When a zero-bias MIM junction of FE Hf0.5Zr0.5O2(001) (Pca2_1) with W(110) on both sides (8 cation planes thick, ordered alloy, at -1% biaxial strain, bcc W strained to fit the film, abrupt single-domain model, polarization counted from cubic fluorite) is calculated with r2SCAN+rVV10 (remark: this method missed its lab check; includes any change in the interface's bonding), the electron barrier change ΔΦn upon polarization switching (away from the electrode minus toward it) is -0.22 eV, the electron barrier for polarization away from the electrode minus that for polarization toward it, with the difference scaled to a thick film is -0.21 eV and the effective screening length λ_eff is -0.016 Å. When a zero-bias MIM junction of FE Hf0.5Zr0.5O2(111) (Pca2_1) with Ru(0001) on both sides (6 cation planes thick, ordered alloy, hcp Ru strained to fit the film, abrupt single-domain model, polarization counted from cubic fluorite, with Y in place of all the outermost cations and 1/2 O removed for each outermost cation at its top interface, at the top electrode) is calculated with r2SCAN+rVV10 (remark: this method missed its lab check; includes any change in the interface's bonding), the electron barrier change ΔΦn upon polarization switching (away from the electrode minus toward it) is 0.48 eV, the electron barrier for polarization away from the electrode minus that for polarization toward it, with the difference scaled to a thick film is 0.50 eV and the effective screening length λ_eff is 0.069 Å. When a short-circuited SrRuO3/PbTiO3/SrRuO3 (001) capacitor with a tetragonal P4mm film and SrO-terminated electrodes (17 cation planes thick, ending in TiO2, at -2% biaxial strain, cubic perovskite SrRuO3 strained to fit the film, abrupt single-domain model) is calculated with TASK on r2SCAN+rVV10 geometries (remark: the same calculation in r2SCAN+rVV10 missed its lab check; sensitive to spin; carriers spilled into the film in r2SCAN+rVV10, so barriers and fields reflect a pinned band edge, not the interface; includes any change in the interface's bonding), the electron barrier change ΔΦn upon polarization switching (away from the electrode minus toward it) is 2.63 eV. When a shorted thin-film capacitor of wurtzite-structured AlN(0001) with Ti-terminated TiN(111) as top and bottom electrodes (6 cation planes thick, rock-salt TiN strained to fit the film, abrupt single-domain model) is calculated with TASK on r2SCAN+rVV10 geometries (remark: the same calculation in r2SCAN+rVV10 missed its lab check; the film is so thin that its interfaces distort its middle; sensitive to spin; includes any change in the interface's bonding), the electron barrier change ΔΦn upon polarization switching (away from the electrode minus toward it) is -0.45 eV. We ran LDA on r2SCAN+rVV10 geometries on a wurtzite AlN(0001) capacitor with Ru(0001) electrodes under short-circuit boundary conditions (10 cation planes thick, hcp Ru strained to fit the film, abrupt single-domain model) (remark: the same calculation in r2SCAN+rVV10 missed its lab check; sensitive to the k-mesh; includes any change in the interface's bonding) and found that its electron barrier change ΔΦn upon polarization switching (away from the electrode minus toward it) is -0.18 eV. When a zero-bias MIM junction of FE ZrO2(001) (Pca2_1) with Nb(110) on both sides (8 cation planes thick, bcc Nb strained to fit the film, abrupt single-domain model, polarization counted from cubic fluorite) is calculated with TASK on r2SCAN+rVV10 geometries (remark: the same calculation in r2SCAN+rVV10 missed its lab check; includes any change in the interface's bonding), the electron barrier change ΔΦn upon polarization switching (away from the electrode minus toward it) is 0.36 eV. We ran LDA on r2SCAN+rVV10 geometries on a w-Al0.67Sc0.33N(0001) capacitor with RuO2-terminated SrRuO3(001) electrodes under short-circuit boundary conditions (8 cation planes thick, ordered alloy with zigzag chains of the rarer cation, cubic perovskite SrRuO3 strained to fit the film, single domain) (remark: the same calculation in r2SCAN+rVV10 missed its lab check; the electrode is strained by up to 6.2%; an electrode reconstructed; an interface reacted; a band edge is near the Fermi level in r2SCAN+rVV10, so carriers may spill into the film; includes any change in the interface's bonding) and found that its electron barrier change ΔΦn upon polarization switching (away from the electrode minus toward it) is 1.22 eV. We ran LDA on r2SCAN+rVV10 geometries on a zero-bias MIM junction of FE ZrO2(001) (Pca2_1) with Al(111) on both sides (8 cation planes thick, fcc Al strained to fit the film, abrupt single-domain model, polarization counted from cubic fluorite) (remark: the same calculation in r2SCAN+rVV10 missed its lab check; the electrode is strained by up to 6.5%; includes any change in the interface's bonding) and found that its electron barrier change ΔΦn upon polarization switching (away from the electrode minus toward it) is -0.09 eV. We ran TASK on r2SCAN+rVV10 geometries on a shorted thin-film capacitor of wurtzite-structured Al0.67Sc0.33N(0001) with Ti-terminated TiN(111) as top and bottom electrodes (8 cation planes thick, ordered alloy with zigzag chains of the rarer cation, at -2% biaxial strain, rock-salt TiN strained to fit the film, abrupt single-domain model) (remark: the same calculation in r2SCAN+rVV10 missed its lab check; the electrode is strained by up to 7.5%; includes any change in the interface's bonding) and found that its electron barrier change ΔΦn upon polarization switching (away from the electrode minus toward it) is -1.28 eV. We ran PBEsol with a finer k-mesh on r2SCAN+rVV10 geometries on WZ GaN(0001) between W-terminated WN(0001) plates with no voltage across them (8 cation planes thick, NiAs-type WN strained to fit the film, single domain) (remark: the same calculation in r2SCAN+rVV10 missed its lab check; an interface reacted; carriers spilled into the film in r2SCAN+rVV10, so barriers and fields reflect a pinned band edge, not the interface; includes any change in the interface's bonding) and found that its electron barrier change ΔΦn upon polarization switching (away from the electrode minus toward it) is -0.45 eV. When a tetragonal BaTiO3(001) thin film (space group P4mm) with platinum (001) top and bottom electrodes shorted together (21 cation planes thick, ending in BaO, fcc Pt strained to fit the film, abrupt single-domain model) is calculated with PBEsol with a finer k-mesh on r2SCAN+rVV10 geometries (remark: the same calculation in r2SCAN+rVV10 missed its lab check; includes any change in the interface's bonding), the electron barrier change ΔΦn upon polarization switching (away from the electrode minus toward it) is -0.45 eV. When an orthorhombic (Pca2_1) ZrO2(001) ferroelectric capacitor with Zr-terminated ZrN(111) electrodes at zero bias (8 cation planes thick, rock-salt ZrN strained to fit the film, abrupt single-domain model, polarization counted from cubic fluorite) is calculated with RPBE on r2SCAN+rVV10 geometries (remark: the same calculation in r2SCAN+rVV10 missed its lab check; the electrode is strained by up to 6.2%; a band edge is near the Fermi level in r2SCAN+rVV10, so carriers may spill into the film; includes any change in the interface's bonding), the electron barrier change ΔΦn upon polarization switching (away from the electrode minus toward it) is 0.31 eV. We ran PBEsol on r2SCAN+rVV10 geometries on a tetragonal BaTiO3(001) thin film (space group P4mm) with palladium (001) top and bottom electrodes shorted together (17 cation planes thick, ending in TiO2, fcc Pd strained to fit the film, abrupt single-domain model) (remark: the same calculation in r2SCAN+rVV10 missed its lab check; carriers spilled into the film in r2SCAN+rVV10, so barriers and fields reflect a pinned band edge, not the interface; includes any change in the interface's bonding) and found that its electron barrier change ΔΦn upon polarization switching (away from the electrode minus toward it) is 0.55 eV. When a shorted thin-film capacitor of wurtzite-structured Al0.67Sc0.33N(0001) with N-terminated ZrN(111) as top and bottom electrodes (8 cation planes thick, ordered alloy with zigzag chains of the rarer cation, rock-salt ZrN strained to fit the film, abrupt single-domain model) is calculated with r2SCAN+rVV10 (remark: this method missed its lab check; an electrode reconstructed; includes any change in the interface's bonding), the electron barrier change ΔΦn upon polarization switching (away from the electrode minus toward it) is 0.79 eV, the electron barrier for polarization away from the electrode minus that for polarization toward it, with the difference scaled to a thick film is 0.84 eV and the effective screening length λ_eff is 0.035 Å. We ran RPBE on r2SCAN+rVV10 geometries on a zero-bias MIM junction of FE ZrO2(001) (Pca2_1) with Zr(0001) on both sides (8 cation planes thick, hcp Zr strained to fit the film, abrupt single-domain model, polarization counted from cubic fluorite) (remark: the same calculation in r2SCAN+rVV10 missed its lab check; the electrode is strained by up to 6.2%; an electrode reconstructed; includes any change in the interface's bonding) and found that its electron barrier change ΔΦn upon polarization switching (away from the electrode minus toward it) is -0.19 eV. When a tetragonal PbTiO3(001) thin film (space group P4mm) with palladium (001) top and bottom electrodes shorted together (16 cation planes thick, ending in TiO2 below and PbO above, fcc Pd strained to fit the film, abrupt single-domain model, at the bottom electrode) is calculated with r2SCAN+rVV10 (remark: this method missed its lab check; carriers spilled into the film in r2SCAN+rVV10, so barriers and fields reflect a pinned band edge, not the interface; includes any change in the interface's bonding), the electron barrier change ΔΦn upon polarization switching (away from the electrode minus toward it) is 1.16 eV, the electron barrier for polarization away from the electrode minus that for polarization toward it, with the difference scaled to a thick film is 1.61 eV and the effective screening length λ_eff is 0.077 Å. When a wurtzite AlN(0001) capacitor with short-circuited Mo(110) electrodes (12 cation planes thick, bcc Mo strained to fit the film, abrupt single-domain model) is calculated with RPBE on r2SCAN+rVV10 geometries (remark: the same calculation in r2SCAN+rVV10 missed its lab check; includes any change in the interface's bonding), the electron barrier change ΔΦn upon polarization switching (away from the electrode minus toward it) is -0.61 eV. When a CoAl/ZrO2/CoAl capacitor (polar Pca2_1 (001) film, (110) electrodes, short-circuited) (8 cation planes thick, CsCl-type CoAl strained to fit the film, abrupt single-domain model, polarization counted from cubic fluorite) is calculated with r2SCAN+rVV10 (remark: this method missed its lab check; the electrode is strained by up to 6.5%; sensitive to spin; includes any change in the interface's bonding), the electron barrier change ΔΦn upon polarization switching (away from the electrode minus toward it) is -0.78 eV, the electron barrier for polarization away from the electrode minus that for polarization toward it, with the difference scaled to a thick film is -0.63 eV and the effective screening length λ_eff is -0.051 Å. When a wurtzite Al0.67Sc0.33N(0001) capacitor with short-circuited Pt(111) electrodes (8 cation planes thick, ordered alloy with zigzag chains of the rarer cation, fcc Pt strained to fit the film, abrupt single-domain model, with 1/3 H added for each outermost cation at its top interface, at the top electrode) is calculated with r2SCAN+rVV10 (remark: this method missed its lab check; includes any change in the interface's bonding), the electron barrier change ΔΦn upon polarization switching (away from the electrode minus toward it) is -0.15 eV, the electron barrier for polarization away from the electrode minus that for polarization toward it, with the difference scaled to a thick film is -0.14 eV and the effective screening length λ_eff is -0.006 Å. When a polar o-phase (Pca21) Hf0.5Zr0.5O2 (111) layer between two grounded V-terminated VN (111) contacts (6 cation planes thick, ordered alloy, rock-salt VN strained to fit the film, abrupt single-domain model, polarization counted from cubic fluorite) is calculated with RPBE on r2SCAN+rVV10 geometries (remark: the same calculation in r2SCAN+rVV10 missed its lab check; the electrode is strained by up to 6.9%; an electrode reconstructed; includes any change in the interface's bonding), the electron barrier change ΔΦn upon polarization switching (away from the electrode minus toward it) is 0.09 eV. When a shorted thin-film capacitor of wurtzite-structured Ga0.67Sc0.33N(0001) with N-terminated TiN(111) as top and bottom electrodes (8 cation planes thick, ordered alloy with zigzag chains of the rarer cation, rock-salt TiN strained to fit the film, abrupt single-domain model) is calculated with PBEsol on r2SCAN+rVV10 geometries (remark: the same calculation in r2SCAN+rVV10 missed its lab check; includes any change in the interface's bonding), the electron barrier change ΔΦn upon polarization switching (away from the electrode minus toward it) is 0.54 eV. When FE BaTiO3 (tetragonal, P4mm, (001) orientation) between the Co-terminated faces of two CoAl(001) electrodes shorted together (17 cation planes thick, ending in BaO, CsCl-type CoAl strained to fit the film, abrupt single-domain model) is calculated with LDA on r2SCAN+rVV10 geometries (remark: the same calculation in r2SCAN+rVV10 missed its lab check; sensitive to spin; carriers spilled into the film in r2SCAN+rVV10, so barriers and fields reflect a pinned band edge, not the interface; includes any change in the interface's bonding), the electron barrier change ΔΦn upon polarization switching (away from the electrode minus toward it) is 0.58 eV. When a zero-bias MIM junction of FE Hf0.5Zr0.5O2(001) (Pca2_1) with Mo(110) on both sides (8 cation planes thick, ordered alloy, at +2% biaxial strain, bcc Mo strained to fit the film, abrupt single-domain model, polarization counted from cubic fluorite) is calculated with PBEsol on r2SCAN+rVV10 geometries (remark: the same calculation in r2SCAN+rVV10 missed its lab check; includes any change in the interface's bonding), the electron barrier change ΔΦn upon polarization switching (away from the electrode minus toward it) is 0.09 eV. We ran LDA on r2SCAN+rVV10 geometries on a shorted capacitor of polar (Pca21) Hf0.5Zr0.5O2 (001) between Pt(111) electrodes (8 cation planes thick, ordered alloy, fcc Pt strained to fit the film, abrupt single-domain model, polarization counted from cubic fluorite) (remark: the same calculation in r2SCAN+rVV10 missed its lab check; the electrode is strained by up to 5.7%; an electrode reconstructed; includes any change in the interface's bonding) and found that its electron barrier change ΔΦn upon polarization switching (away from the electrode minus toward it) is -0.11 eV. We ran r2SCAN+rVV10 on a shorted capacitor of wurtzite AlN (0001) between Si-ended NiSi2(001) electrodes (8 cation planes thick, fluorite-type NiSi2 strained to fit the film, abrupt single-domain model) (remark: this method missed its lab check; an electrode reconstructed; includes any change in the interface's bonding) and found that its electron barrier change ΔΦn upon polarization switching (away from the electrode minus toward it) is -0.75 eV, its electron barrier for polarization away from the electrode minus that for polarization toward it, with the difference scaled to a thick film is -0.73 eV and its effective screening length λ_eff is -0.024 Å. When a tetragonal PbTiO3(001) thin film (space group P4mm) with platinum (001) top and bottom electrodes shorted together (13 cation planes thick, ending in TiO2, fcc Pt strained to fit the film, abrupt single-domain model) is calculated with TASK on r2SCAN+rVV10 geometries (remark: the same calculation in r2SCAN+rVV10 missed its lab check; a band edge is near the Fermi level in r2SCAN+rVV10, so carriers may spill into the film; includes any change in the interface's bonding), the electron barrier change ΔΦn upon polarization switching (away from the electrode minus toward it) is 0.61 eV. We ran PBEsol with a finer k-mesh on r2SCAN+rVV10 geometries on a wurtzite AlN(0001) capacitor with short-circuited Pd(110) electrodes (8 cation planes thick, fcc Pd strained to fit the film, abrupt single-domain model) (remark: the same calculation in r2SCAN+rVV10 missed its lab check; includes any change in the interface's bonding) and found that its electron barrier change ΔΦn upon polarization switching (away from the electrode minus toward it) is 0.82 eV. We ran PBEsol on r2SCAN+rVV10 geometries on a zero-bias MIM junction of FE Hf0.5Zr0.5O2(001) (Pca2_1) with Cu(110) on both sides (8 cation planes thick, ordered alloy, fcc Cu strained to fit the film, abrupt single-domain model, polarization counted from cubic fluorite) (remark: the same calculation in r2SCAN+rVV10 missed its lab check; includes any change in the interface's bonding) and found that its electron barrier change ΔΦn upon polarization switching (away from the electrode minus toward it) is -0.10 eV. When a wurtzite AlN(0001) capacitor with short-circuited Pt(110) electrodes (8 cation planes thick, fcc Pt strained to fit the film, abrupt single-domain model) is calculated with RPBE on r2SCAN+rVV10 geometries (remark: the same calculation in r2SCAN+rVV10 missed its lab check; an electrode reconstructed; includes any change in the interface's bonding), the electron barrier change ΔΦn upon polarization switching (away from the electrode minus toward it) is 0.14 eV. We ran r2SCAN+rVV10 on a wurtzite GaN(0001) capacitor with shorted WSi2(110) electrodes (8 cation planes thick, tetragonal WSi2 strained to fit the film, abrupt single-domain model) (remark: this method missed its lab check; the electrode is strained by up to 6.1%; an electrode reconstructed; includes any change in the interface's bonding) and found that its electron barrier change ΔΦn upon polarization switching (away from the electrode minus toward it) is -0.92 eV, its electron barrier for polarization away from the electrode minus that for polarization toward it, with the difference scaled to a thick film is -0.89 eV and its effective screening length λ_eff is -0.029 Å. We ran r2SCAN+rVV10 on an orthorhombic (Pca2_1) Hf0.5Zr0.5O2(001) ferroelectric capacitor with Ti-terminated TiC(111) electrodes at zero bias (8 cation planes thick, ordered alloy, rock-salt TiC strained to fit the film, abrupt single-domain model, polarization counted from cubic fluorite) (remark: this method missed its lab check; includes any change in the interface's bonding) and found that its electron barrier change ΔΦn upon polarization switching (away from the electrode minus toward it) is 0.26 eV, its electron barrier for polarization away from the electrode minus that for polarization toward it, with the difference scaled to a thick film is 0.29 eV and its effective screening length λ_eff is 0.024 Å. When an orthorhombic (Pca2_1) Hf0.5Zr0.5O2(001) ferroelectric capacitor with Mo-terminated MoN(0001) electrodes at zero bias (8 cation planes thick, ordered alloy, NiAs-type MoN strained to fit the film, abrupt single-domain model, polarization counted from cubic fluorite) is calculated with RPBE on r2SCAN+rVV10 geometries (remark: the same calculation in r2SCAN+rVV10 missed its lab check; the electrode is strained by up to 8.1%; includes any change in the interface's bonding), the electron barrier change ΔΦn upon polarization switching (away from the electrode minus toward it) is -0.71 eV.